Computed values

When Ba4SbTe2I (I4/mmm, #139) is calculated with vdW-DF-cx, the volume is 42.7 Å³/atom.

When Pd3Cu2AgIn2 (R3m, #160) is calculated with optB88-vdW (remark: doubtful: it includes the strain energy of another functional's geometry), the E_f is -0.21 eV/atom.

When MgCdSTe (R3m) is calculated with DFT (r2SCAN), the C13 is 31.60 GPa, the C33 is 81.22 GPa, the C44 is 13.15 GPa, the Hill-averaged Poisson ratio is 0.348, the v_L (polycrystal) is 4.004 km/s and the transverse sound velocity v_t of the polycrystalline aggregate is 1.935 km/s.

We ran PET-OMat-S (machine-learned potential) on TaWAl10 (P312) and found that its modulus of rigidity (Hill average) is 89.93 GPa, its Young's modulus (Voigt–Reuss–Hill average) is 212.8 GPa, its C11 is 211.7 GPa, its C12 is 46.36 GPa, its C13 is 64.40 GPa and its C33 is 238.7 GPa.